a single Ag adatom on Zn(0001) / r2SCAN+rVV10 / shortest distance to an Zn atom at the most stable adsorption site: 2.60 angstrom / had at the global-minimum site (zero at the clean surface's outermost atom): 2.22 angstrom / Bader charge at the most stable site: -0.17 e / abs(μ_spin) on the adatom (Hirshfeld, lowest site): 0.00 μ_B / ΔE_hcp-fcc: 0.005 eV